Crystal, Space group, Case, Method, Result
In2AsPS6, Pmmn, -, optPBE-vdW, average electron effective mass 1.13 mₑ
Hf2ScN, "P6_3/mmc, No. 194", +3% (10-10) biaxial strain, DFT (r2SCAN), D(E) averaged from about 0.2 eV below to about 0.2 eV above EF 0.935 states/eV per atom; mean in-plane normal stress in the tension-positive convention 7.293 GPa
Hg2Be3Se3Te2, "Cm, No. 8", -, MACE-MPA-0 (machine-learned potential), lowest optical-branch frequency at the BZ center (negative for an imaginary mode) 27.01 1/cm
V4N, Pm-3m, +0.5% biaxial strain in the (110) plane, r²SCAN+rVV10, volume 11.8 Å^3/atom
KTaF6, "R-3m, No. 166", -, DD-r²SCANH, computed band gap 12.46 eV
HIrS2, Pmn21, -, RPA@r²SCAN, E_f -0.37 eV per atom
Na2ZnSnSSe3, "Cm, No. 8", -, DFT (PBEsol), density 4.176 g/cm3; average nearest-neighbor distance 2.545 Å; lattice parameter a 7.582 Å; unit-cell edge length b 7.947 Å; unit cell dimension c 6.857 Å; lattice angle β of the conventional cell 106.1 °
Hf4AlCN4, "I4mm, No. 107", same cell size and shape as Hf4CrCN4, MS0, computed band gap 0.00 eV
UPdSn, "P6/mmm, No. 191", -, PET-OMat-S (machine-learned potential), volume 20.9 Å^3/atom
Na2SnCl4, Cmmm, on the lattice of Na2SnBr4, DFT (r2SCAN), mh* (harmonic average over directions) 2.557 mₑ
La2CoSiGe, "Cm, No. 8", [100] axis strained uniaxially by -2.4%, vdW-DF-C09, computed band gap 0.00 eV
Mn5FeC2, Pmn21, at 6 GPa, DFT (r2SCAN), computed band gap 0.00 eV